Mo3Se2S4 [Amm2]
functional: r2SCAN
formation energy: -0.9 eV/atom

YZrP [Pnma]
functional: r2SCAN
formation energy: -1.1 eV/atom